Q: What does LAK on r2SCAN geometries give for an O atom (bonded to 3 In at 2.07 to 2.15 Å) in amorphous In-Ga-Zn-O (In:Ga:Zn = 4:2:3) (defect-free, quenched sample 4) (remark: such values missed their lab check; a learned potential made the glass)?
A: The ¹⁷O QCC (C_Q) is 3.25 MHz.

Task: estimate the ωB97M-V/C-PCM//B3LYP-D4 result for the aqueous oxidation of the Si-C bond of Si(OSiH3)3-CH3 (a cluster model of a low-k organosilicate) by peracetic acid (3 further explicit waters, etchant at 1 mol/L, multistep oxidation) (remark: this method missed its lab check; probably too high, as this functional overestimates saddles with a long O-O bond).
Answer: Gibbs energy of the second transition state relative to the separated reactants (C-O forms, Si-C breaks, O-O breaks and H transfer, 25 °C) 181.0 kJ/mol

Task: estimate the rev-vdW-DF2 result for interstitial O in the Ru(0001) subsurface (the most weakly bound atom of an adsorbed layer of 5.2 O atoms/nm² (3 per cell), with the others left on the surface, most stable site up to 2.15 Å deep).
Answer: O local vibrational mode (LVM) frequency, lowest of three, host frozen 534 1/cm, second lowest of the three O normal-mode frequencies in a rigid host 553 1/cm and O vib. freq. (fixed host, max. of 3 modes) 709 1/cm

Task: estimate the B3LYP-D4/C-PCM result for the second transition state in the aqueous cleavage of the Si-Si bond of Si(SiH3)(OH)2-SiH3 (a cluster model of silicon) by water (3 further explicit waters, in pure water, direct path with no adduct; at this point: H transfer).
Answer: Si–Si_LG distance (LG: leaving group) 4.047 Å and imaginary frequency magnitude 854 1/cm